Calculated properties

compound, space group, case, method, remark, result
wurtzite BeO, -, "point defect N_{i}, charge -1, no free-carrier scattering, 1e20 defects/cm³", r²SCAN + T-matrix and Boltzmann transport, this method missed its lab check on dopants that give free carriers; the defect's scattering is probably a little low, mean inverse phonon lifetime at 3 THz from defect-induced force-constant changes alone 2.6 ns⁻¹; mean inverse phonon lifetime at 4 THz from defect-induced force-constant changes alone 9.8 ns⁻¹; mean inverse phonon lifetime at 6 THz from defect-induced force-constant changes alone 160 ns⁻¹; mean inverse phonon lifetime at 8 THz from defect-induced force-constant changes alone 160 ns⁻¹; mean inverse phonon lifetime at 12 THz from defect-induced force-constant changes alone 130 ns⁻¹; mean inverse phonon lifetime at 16 THz from defect-induced force-constant changes alone 140 ns⁻¹
diamond cubic Si, Fd-3m, "point defect Cu_{i}, neutral, 1 unpaired electron, 1e20 defects/cm³", r²SCAN + T-matrix and Boltzmann transport, this method missed its lab check; leaves out scattering by the defect's spin or reorientation; sensitive to a small gap between the defect's levels, mean inverse phonon lifetime at 1 THz from defect-induced force-constant changes alone 0.049 ns⁻¹; mean inverse phonon lifetime at 1.5 THz from defect-induced force-constant changes alone 0.29 ns⁻¹; mean inverse phonon lifetime at 2 THz from defect-induced force-constant changes alone 1.2 ns⁻¹; mean inverse phonon lifetime at 3 THz from defect-induced force-constant changes alone 42 ns⁻¹; mean inverse phonon lifetime at 4 THz from defect-induced force-constant changes alone 81 ns⁻¹; mean inverse phonon lifetime at 6 THz from defect-induced force-constant changes alone 21 ns⁻¹
wurtzite InN, P63mc, "substitutional vanadium on the indium site, charge +2, no free-carrier scattering, 1e20 defects/cm³", HSE06 (partly with r²SCAN force constants) + T-matrix and Boltzmann transport, "the same calculation in r2SCAN missed its lab check on dopants that give free carriers; the defect's scattering is probably a little low; the change in the bonds probably reaches beyond the atoms calculated; from a small supercell, whose images affect the defect strongly", mean inverse phonon lifetime at 0.5 THz from defect-induced force-constant changes alone 0.0086 ns⁻¹; mean inverse phonon lifetime at 1 THz from defect-induced force-constant changes alone 0.17 ns⁻¹; mean inverse phonon lifetime at 1.5 THz from defect-induced force-constant changes alone 1.1 ns⁻¹; mean inverse phonon lifetime at 2 THz from defect-induced force-constant changes alone 4.8 ns⁻¹; mean inverse phonon lifetime at 3 THz from defect-induced force-constant changes alone 42 ns⁻¹; mean inverse phonon lifetime at 4 THz from defect-induced force-constant changes alone 66 ns⁻¹
C, Fd-3m, "Fe on C's site, charge +1, 1 unpaired electron, no free-carrier scattering, 1e20 defects/cm³", r²SCAN + T-matrix and Boltzmann transport, this method missed its lab check on dopants that give free carriers; leaves out scattering by the defect's spin or reorientation, mean inverse phonon lifetime at 4 THz from defect-induced force-constant changes alone 0.31 ns⁻¹; mean inverse phonon lifetime at 6 THz from defect-induced force-constant changes alone 1.8 ns⁻¹; mean inverse phonon lifetime at 8 THz from defect-induced force-constant changes alone 7.1 ns⁻¹; mean inverse phonon lifetime at 12 THz from defect-induced force-constant changes alone 200 ns⁻¹; mean inverse phonon lifetime at 16 THz from defect-induced force-constant changes alone 130 ns⁻¹; mean inverse phonon lifetime at 24 THz from defect-induced force-constant changes alone 96 ns⁻¹
β-Si3N4, P63/m, "P on N's site, 6h N site, charge -2, P relaxed off the site, no free-carrier scattering, 1e20 defects/cm³", HSE06 (partly with r²SCAN force constants) + T-matrix and Boltzmann transport, the same calculation in r2SCAN missed its lab check on dopants that give free carriers; the defect's scattering is probably a little low; this method makes the pure crystal's conductivity far too high, mean inverse phonon lifetime at 2 THz from defect-induced force-constant changes alone 0.69 ns⁻¹; mean inverse phonon lifetime at 3 THz from defect-induced force-constant changes alone 6.9 ns⁻¹; mean inverse phonon lifetime at 4 THz from defect-induced force-constant changes alone 19 ns⁻¹; mean inverse phonon lifetime at 6 THz from defect-induced force-constant changes alone 190 ns⁻¹; mean inverse phonon lifetime at 8 THz from defect-induced force-constant changes alone 210 ns⁻¹; mean inverse phonon lifetime at 12 THz from defect-induced force-constant changes alone 190 ns⁻¹
rutile GeO2, P42/mnm, "W on Ge's site, charge +2, no free-carrier scattering, 1e20 defects/cm³", r²SCAN + T-matrix and Boltzmann transport, this method missed its lab check on dopants that give free carriers; the defect's scattering is probably a little low, mean inverse phonon lifetime at 1.5 THz from defect-induced force-constant changes alone 0.85 ns⁻¹; mean inverse phonon lifetime at 2 THz from defect-induced force-constant changes alone 110 ns⁻¹; mean inverse phonon lifetime at 3 THz from defect-induced force-constant changes alone 10 ns⁻¹; mean inverse phonon lifetime at 4 THz from defect-induced force-constant changes alone 44 ns⁻¹; mean inverse phonon lifetime at 6 THz from defect-induced force-constant changes alone 77 ns⁻¹; mean inverse phonon lifetime at 8 THz from defect-induced force-constant changes alone 69 ns⁻¹
wurtzite OZn, P63mc, "point defect Ce_{Zn}, charge +2, no free-carrier scattering, 1e20 defects/cm³", HSE06 (partly with r²SCAN force constants) + T-matrix and Boltzmann transport, the same calculation in r2SCAN missed its lab check on dopants that give free carriers; the defect's scattering is probably a little low; the longest shear waves are probably too slow, mean inverse phonon lifetime at 0.5 THz from defect-induced force-constant changes alone 0.69 ns⁻¹; mean inverse phonon lifetime at 1 THz from defect-induced force-constant changes alone 8.8 ns⁻¹
zinc-blende GaAs, F-43m, "interstitial Zn, charge +1, 1 unpaired electron, no free-carrier scattering, 1e20 defects/cm³", PBEsol (partly with r²SCAN force constants) + T-matrix and Boltzmann transport, "the same calculation in r2SCAN missed its lab check on dopants that give free carriers; the defect's scattering is probably a little low; leaves out scattering by the defect's spin or reorientation; from a small supercell, whose images affect the defect strongly", mean inverse phonon lifetime at 0.5 THz from defect-induced force-constant changes alone 0.022 ns⁻¹; mean inverse phonon lifetime at 1 THz from defect-induced force-constant changes alone 0.44 ns⁻¹; mean inverse phonon lifetime at 1.5 THz from defect-induced force-constant changes alone 9.0 ns⁻¹; mean inverse phonon lifetime at 2 THz from defect-induced force-constant changes alone 33 ns⁻¹; mean inverse phonon lifetime at 3 THz from defect-induced force-constant changes alone 36 ns⁻¹; mean inverse phonon lifetime at 4 THz from defect-induced force-constant changes alone 88 ns⁻¹
wurtzite AlN, P63mc, "C on N's site, charge +5, C relaxed off the site, like an interstitial beside a vacancy, no free-carrier scattering, 1e20 defects/cm³", HSE06 (partly with r²SCAN force constants) + T-matrix and Boltzmann transport, the same calculation in r2SCAN missed its lab check on dopants that give free carriers; the defect's scattering is probably a little low; the force constants are rough, mean inverse phonon lifetime at 2 THz from defect-induced force-constant changes alone 3.0 ns⁻¹; mean inverse phonon lifetime at 3 THz from defect-induced force-constant changes alone 18 ns⁻¹; mean inverse phonon lifetime at 4 THz from defect-induced force-constant changes alone 80 ns⁻¹; mean inverse phonon lifetime at 6 THz from defect-induced force-constant changes alone 420 ns⁻¹; mean inverse phonon lifetime at 8 THz from defect-induced force-constant changes alone 290 ns⁻¹; mean inverse phonon lifetime at 12 THz from defect-induced force-constant changes alone 270 ns⁻¹
rhombohedral ZnInGaO4 (zinc indium gallium oxide), R3m, "point defect Rh_{In}, ordered model, neutral, 1e20 defects/cm³", PBEsol (partly with r²SCAN force constants) + T-matrix and Boltzmann transport, "the same calculation in r2SCAN missed its lab check; the real, disordered material conducts heat much less well", mean inverse phonon lifetime at 0.5 THz from defect-induced force-constant changes alone 0.0057 ns⁻¹; mean inverse phonon lifetime at 1 THz from defect-induced force-constant changes alone 0.084 ns⁻¹; mean inverse phonon lifetime at 1.5 THz from defect-induced force-constant changes alone 0.44 ns⁻¹; mean inverse phonon lifetime at 2 THz from defect-induced force-constant changes alone 1.5 ns⁻¹; mean inverse phonon lifetime at 3 THz from defect-induced force-constant changes alone 19 ns⁻¹; mean inverse phonon lifetime at 4 THz from defect-induced force-constant changes alone 35 ns⁻¹
bixbyite In2O3, Ia-3, "point defect Ni_{i}, charge +4, no free-carrier scattering, 1e20 defects/cm³", r²SCAN + T-matrix and Boltzmann transport, this method missed its lab check on dopants that give free carriers; the defect's scattering is probably a little low, mean inverse phonon lifetime at 0.5 THz from defect-induced force-constant changes alone 0.55 ns⁻¹; mean inverse phonon lifetime at 1 THz from defect-induced force-constant changes alone 8.8 ns⁻¹; mean inverse phonon lifetime at 1.5 THz from defect-induced force-constant changes alone 46 ns⁻¹; mean inverse phonon lifetime at 2 THz from defect-induced force-constant changes alone 180 ns⁻¹; mean inverse phonon lifetime at 3 THz from defect-induced force-constant changes alone 180 ns⁻¹; mean inverse phonon lifetime at 4 THz from defect-induced force-constant changes alone 200 ns⁻¹
zinc-blende AsIn, F-43m, "point defect Mg_{i}, charge +2, no free-carrier scattering, 1e20 defects/cm³", PBEsol (partly with r²SCAN force constants) + T-matrix and Boltzmann transport, the same calculation in r2SCAN missed its lab check on dopants that give free carriers; the defect's scattering is probably a little low; the host's gap nearly or wholly closes in this functional, mean inverse phonon lifetime at 0.5 THz from defect-induced force-constant changes alone 0.044 ns⁻¹; mean inverse phonon lifetime at 1 THz from defect-induced force-constant changes alone 2.7 ns⁻¹; mean inverse phonon lifetime at 1.5 THz from defect-induced force-constant changes alone 55 ns⁻¹; mean inverse phonon lifetime at 2 THz from defect-induced force-constant changes alone 74 ns⁻¹
rock-salt MgO, -, "point defect Re_{Mg}, charge +2, 3 unpaired electrons, no free-carrier scattering, 1e20 defects/cm³", HSE06 (partly with r²SCAN force constants) + T-matrix and Boltzmann transport, the same calculation in r2SCAN missed its lab check on dopants that give free carriers; the defect's scattering is probably a little low; leaves out scattering by the defect's spin or reorientation, mean inverse phonon lifetime at 2 THz from defect-induced force-constant changes alone 0.038 ns⁻¹; mean inverse phonon lifetime at 3 THz from defect-induced force-constant changes alone 0.27 ns⁻¹; mean inverse phonon lifetime at 4 THz from defect-induced force-constant changes alone 0.91 ns⁻¹; mean inverse phonon lifetime at 6 THz from defect-induced force-constant changes alone 7.6 ns⁻¹; mean inverse phonon lifetime at 8 THz from defect-induced force-constant changes alone 53 ns⁻¹; mean inverse phonon lifetime at 12 THz from defect-induced force-constant changes alone 180 ns⁻¹
beta-Ga2O3, C2/m, "interstitial Zn, charge +2, no free-carrier scattering, 1e20 defects/cm³", HSE06 (partly with r²SCAN force constants) + T-matrix and Boltzmann transport, the same calculation in r2SCAN missed its lab check on dopants that give free carriers; the defect's scattering is probably a little low; the longest shear waves are probably too slow, mean inverse phonon lifetime at 1 THz from defect-induced force-constant changes alone 1.3 ns⁻¹